Computed values

| Compound | Space group | Case | Theory | Remark | Result |
|---|---|---|---|---|---|
| rhombohedral CaC6 | - | (10-10) face, 5.0 Å film | HSEsol | doubtful: it includes the strain energy of another functional's geometry | specific surface energy 2.9 J m-2 |
| hexagonal PdPtLa2P2 | P-6m2, no. 187 | As dopant on a P site (As_{P}) (next to 3 Pd), 1 in 8 | optB86b-vdW | doubtful: it includes the strain energy of another functional's geometry | energy of substitution 0.3 eV |